Simulation summary

compound & symmetry & system & functional & remark & result \\
\hline
W & Im-3m & in shear on (110) along [1-10], other stresses relaxed & r2SCAN & - & W–W distance for the most elongated W–W neighbor pair under 15.8% shear strain 3.451 Å; W–W distance for the most elongated W–W neighbor pair under 17.5% shear strain 3.485 Å; W–W distance for the most elongated W–W neighbor pair under 19.2% shear strain 3.519 Å; W–W distance for the most elongated W–W neighbor pair under 21% shear strain 3.553 Å \\
reaction Co(iPr-amd)* → Co(CH3CH(CH3)NC(CH2)NCH(CH3)CH3)* + H* on Si-terminated CoSi2(111) & - & iPr-amd: N,N'-diisopropylacetamidinate & optB88-vdW//rev-vdW-DF2 & the same calculation in rev-vdW-DF2 missed its lab check & transition-state energy relative to the adsorbed reactant 1.75 eV \\
C at the asymmetric 33.6° grain boundary (-2 -13 5)/(-3 -3 2) (Σ33) in bcc Mo & - & lowest-energy configuration found, 1.43 solute atoms/nm² & PBEsol + Landauer transport & the same calculation in r2SCAN missed its lab check on pure metals' clean boundaries & RA_doped − RA_clean 0.041 fΩ m²; RA 0.854 fΩ m²; mean electron reflection probability for incidence from the ($\bar{2}$ $\bar{1}$3 5) grain 52.1 %; mean electron reflection probability for incidence from the ($\bar{3}$ $\bar{3}$ 2) grain 51.3 %; ballistic Landauer conductance per unit area 0.6058 ×10¹⁵ S/m² \\
the aqueous cleavage of the Ge-F bond of [GeF5-F]²⁻ by water (helped by HF) & - & 3 further explicit waters, etchant at 1 mol/L, dissociative path & LC-ωPBE-D3(BJ)/SMD//B3LYP-D4 & this method missed its lab check; continuum solvation is poor at so high a charge & Gibbs free energy of association of the separated reactants into the reactant complex at 25 °C 16.5 kJ mol⁻¹; Gibbs energy of the first transition state relative to the separated reactants (Ge-F breaks and H transfer, 25 °C) 87.4 kJ/mol; G(intermediate) − G(separated reactants) at 25 °C (bond cleaved, no new bond in its place) 77.7 kJ mol⁻¹; G$_{rel}$ of the product complex (25 °C, reference: infinitely separated reactants) 29.7 kJ mol⁻¹ \\
gas-phase reaction e + SeF → Se⁺ + F + 2e & - & - & B2GP-PLYP-D3(BJ)//ωB97X-D3(BJ) & not checked against measurements & thermochemical threshold E$_{th}$(0 K) 12.97 eV \\
La,Al-codoped t-ZrO$_{2}$ (P42/nmc) with 6.25% La and 6.25% Al on the cation sublattice and 3.12% of O sites vacant for charge compensation & - & stress-free, Zr$_{28}$La$_{2}$Al$_{2}$O$_{62}$ SQS supercell, one configuration & PBEsol & not checked against measurements; the tetragonal cell is distorted, and is tetragonal only on average & mean electronic dielectric constant 5.38 \\
the aqueous equilibrium [Ce(C2HO4)(H2O)7]²⁺ ⇌ [Ce(C2O4)(H2O)6]⁺ + H2O + H⁺ & - & ligand, in any protonation state: oxalate & r2SCAN-D4/SMD//B3LYP-D4 with no outer waters and a literature proton hydration energy & the same calculation in ωB97M-V/SMD missed its lab check; the method's mean absolute error on like measurements is 4.0 log units; Ce's f orbital was held fixed, which can move it by several kJ/mol & pKa value at 25 °C -0.7 \\
CH$_{3}$NC adsorbed on the Rh(111) surface & - & - & RPBE//rev-vdW-DF2 & the same calculation in rev-vdW-DF2 missed its lab check & formation energy relative to CH$_{4}$(g), NH$_{3}$(g) and H$_{2}$(g) 2.98 eV \\
a single P adatom on Cu(100) & - & - & r2SCAN+rVV10 & this method missed its lab check on barriers & surface migration energy by the hopping mechanism, easiest direction 1.167 eV \\
clean (10$\bar{1}$0)-oriented AlN surface & - & O atom (in C3H7O; bonded to C, and to Al of the surface) of reacted iPrOH (split into C3H7O (on Al) and H (on N)), adsorbed at an areal density of 1.08/nm² & HSE06 ΔSCF on r2SCAN+rVV10 geometries & not checked against measurements; other products may be lower & core-level O 1s binding-energy shift (relative to O bonded to H and C in gaseous iPrOH) -3.16 eV \\
H$_{2}$O on clean GaSb(110) & - & not dissociated, surface concentration 0.63E14 cm-2 & RPBE-D3//r2SCAN+rVV10 & the same calculation in r2SCAN+rVV10 missed its lab check & energy of adsorption, negative when adsorption is favorable -0.59 eV \\
decomposition of surface-bound MoO(OH)Cl$_{2}$ to surface-bound MoOCl$_{2}$ and OH on silicon-terminated Mo$_{3}$Si(110) & - & - & optB88-vdW//rev-vdW-DF2 & the same calculation in rev-vdW-DF2 missed its lab check & transition-state energy relative to the adsorbed reactant 0.41 eV \\
diamond cubic Si & Fd-3m & interstitial Ru, charge +1, spin 1/2, about D2d symmetry & PBEsol on HSE06 geometries & - & spin population summed over all Ru atoms 0.37 electrons; spin population summed over all Si atoms 0.63 electrons \\
cleavage of the Si-N bond in Si(OH)$_{3}$-NH$_{2}$ (a Si3N4 model cluster) by aqueous F⁻ & - & no further explicit waters, etchant at 1 mol/L, associative path & DLPNO-CCSD(T)/CBS//B3LYP-D4 plus ωB97M-V/SMD solvation & this method missed its lab check; with so few waters the separated reactants lie too high, so the etchant seems too reactive; ωB97M-V's Si-N barriers are far below those from measured etch rates & ΔG‡(25 °C, largest rise from reactants or any earlier minimum) 56.9 kJ mol⁻¹; log10 of the per-bond transition state theory rate in s⁻¹ at 25 °C in 1 M etchant 2.8 \\
an O vacancy near the interface of amorphous Al2O3 on amorphous InGaZn4O7 & - & 1.9 Å into the amorphous Al2O3 from interface 1, at a site bonded to 4 Al, Fermi level at the VBM of amorphous InGaZn4O7, against O2 molecules & HSE06 & one site in one model; not checked against measurements & formation energy (q = 0) 6.07 eV \\
H-covered, 2×2-reconstructed InP(001) surface & - & reaction As2(g) → As2* (adsorption of a growth species), 1.39 nm² periodic cell with one H atom on every dimer & rev-vdW-DF2//r2SCAN+rVV10 & not checked against measurements & E$_{ad}$ (< 0 for a bound adsorbate) -0.85 eV \\